DD-PBE0 on HSE06 geometries run on ordered Hf0.5Zr0.5O2 (space group Pc), Ag replacing Hf (Ag_Hf), polar orthorhombic phase, Hf and Zr in alternate (001) planes, charge +1, spin 1, about C1 symmetry, nucleus: Hf with 7 O at 2.03 to 2.24 Å, 2.24 Å from the atom with the most spin (remark: a lower, rearranged state exists) finished: Voronoi spin population of the atom = -0.007 electrons
r²SCAN on HSE06 geometries run on monoclinic HfO2 (space group P2_1/c), Sn-W pair (Sn_Hf–W_Hf), charge -2, spin 1, about C1 symmetry, nucleus: Hf with 7 O at 2.06 to 2.26 Å, 3.39 Å from the atom with the most spin finished: Voronoi spin population of the atom = 0.006 electrons